{"formula": "Br", "sg": "Fmmm, #69", "xc": "r2SCAN0", "computed smallest valence-to-conduction band gap at the same k-point [eV]": 2.697}
{"formula": "Ag2 Br4 Cs1 Tl1", "sg": "I222, #23", "xc": "HSEsol", "computed smallest valence-to-conduction band gap at the same k-point [eV]": 3.986, "hole effective mass (harmonic mean over directions) [mₑ]": 0.685}
{"formula": "N2 Sc4 Se3", "sg": "C2/m, #12", "xc": "PBE0", "computed smallest valence-to-conduction band gap at the same k-point [eV]": 3.038}
{"formula": "Br1 O1 Sb1", "sg": "P4/nmm, #129", "case": "(001)-plane biaxial strain: +3%", "xc": "r2SCAN+D3(BJ)", "computed smallest valence-to-conduction band gap at the same k-point [eV]": 1.893}